Crystal	System	Functional	Remark	Result
amorphous InGaZnO4	Ga atom (bonded to 4 O; 3.92 Å from the defect) at an O vacancy holding one H (charge -1; as H on metal; the missing O was bonded to 2 In and 2 Zn; nearest metals In at 2.0 Å, Zn at 2.0 Å, In at 2.5 Å, Zn at 2.8 Å and Ga at 3.6 Å)	DFT (r2SCAN)	such values missed their lab check; a learned potential made the glass; it may ionize in a larger cell; metals trap two of the electrons, and in HSE06 such forms are almost never as stable as charge +1	C_Q (e²qQ/h) of ⁷¹Ga 10.3 MHz; ηQ 0.77
amorphous gallium zinc oxide with an atomic Ga:Zn ratio of 5:1	Ga atom (bonded to 4 O; 3.82 Å from the defect) at interstitial H (charge +1; as a hydroxyl; nearest metals Ga at 2.4 Å, Ga at 2.6 Å, Ga at 2.6 Å, Ga at 2.8 Å and Ga at 3.4 Å)	LAK on r2SCAN geometries	such values missed their lab check; a learned potential made the glass; includes a lasting rearrangement of the glass	C_Q (e²qQ/h) of ⁷¹Ga 21.6 MHz
amorphous mixed oxide of indium, gallium and zinc in the atomic proportions 1:2:1	Ga atom (bonded to 4 O; 3.39 Å from the defect) at an O vacancy (charge +2; the missing O was bonded to 2 Ga and 1 Zn; nearest metals Zn at 2.1 Å, Ga at 2.7 Å, Ga at 2.9 Å, Ga at 3.3 Å and Ga at 3.3 Å)	DFT (r2SCAN)	such values missed their lab check; a learned potential made the glass; includes a lasting rearrangement of the glass	C_Q (e²qQ/h) of ⁷¹Ga 23.9 MHz; ηQ 0.29
am-Ga2O3	Ga atom (bonded to 5 O; 3.94 Å from the defect) at an O vacancy (charge 0; the missing O was bonded to 3 Ga; nearest metals Ga at 1.3 Å, Ga at 1.7 Å, Ga at 2.4 Å, Ga at 3.3 Å and Ga at 3.7 Å)	HSE06 on r2SCAN geometries	such values missed their lab check; a learned potential made the glass	C_Q (e²qQ/h) of ⁷¹Ga -8.2 MHz